DFT results

Within a mean-field microkinetic model on rev-vdW-DF2 (worse than guessing on published processes), thermal ALD of Rh on Rh(111) using Rh(acac)(CO)2 and HCOOH (doses: 10 Pa for 2 s then 100 Pa for 10 s, with 5 s purges, acac: acetylacetonate) (remark: this model missed its lab check; the model has no sink for the precursor's carbon, so any that stays limits growth; saturation is unsure, as dense layers rebuild the surface; no growth of Rh, with solid C favoured; that may be false, as this functional puts deposition too far uphill) is found to have a net Rh GPC at 200 °C of 0.020 atoms/nm².